Calculated properties

When one adsorbed Al atom at an A-type step (square microfacet) of Al(111) with an alternating Al–In step edge is calculated with r2SCAN+rVV10 (remark: the adatom is metastable, as it's lower once it enters or rearranges the surface; the added element's arrangement is assumed), the dNN(Al) at the step foot is 2.69 Å and the absolute value of the Hirshfeld magnetic moment at the step's foot is 0.00 μ_B.